DFT results

gold sulfide Au8S [Immm, No. 71]; TPSS; average DOS within approximately ±0.2 eV of the Fermi level: 0.318 states/eV per atom
TiSi3O8 [P-3m1], P3m1 order with 20% unlike pairs; PBE (remark: doubtful: it includes the strain energy of another functional's geometry); configurational energy relative to the ordered P3m1 structure containing 50% unlike pairs: 16.75 meV/atom